Task: estimate the HSE06 result for Hf on Al's site next to Zn on Al's site in wurtzite AlN (space group P63mc) (charge -1, spin 1/2, about Cs symmetry).
Answer: net spin on all the Al atoms 0.35 electrons, net spin on all the Hf atoms 0.33 electrons, net spin on all the N atoms 0.32 electrons and net spin on all the Zn atoms 0.00 electrons